At the HSE06 level, Cl on O's site next to interstitial F in monoclinic ZrO2 [P21/c] (charge +1, spin 1/2, on the O site with 3 Zr at a mean 2.09 Å, about C1 symmetry, nucleus: Zr with 7 O at 2.06 to 2.26 Å, 2.26 Å from the atom with the most spin) (remark: this charge is never the stable one) shows a C_Q(⁹¹Zr) of -19.4 MHz, an asymmetry of the EFG tensor of 0.68, a Voronoi spin population of the atom of -0.007 electrons, a PAW-sphere s spin population of the atom of -0.001 electrons, a p contribution to the site's PAW-sphere spin magnetisation of -0.001 electrons and a d-orbital spin population in the atom's PAW sphere of -0.005 electrons.